Calculated properties

1. amorphous phase of InGaZnO₄ (3 K/ps quench), O atom (bonded to 1 Ga and 3 Zn; 2.54 Å from the defect) at an O vacancy holding one H (charge +1; as H on metal; the missing O was bonded to 2 In and 2 Zn; nearest metals Zn at 1.9 Å, In at 2.0 Å, Zn at 2.3 Å, In at 2.4 Å and Ga at 3.4 Å): r2SCAN (remark: such values missed their lab check; a learned potential made the glass) ¹⁷O QCC (C_Q) -2.99 MHz, electric-field-gradient (EFG) asymmetry η 0.78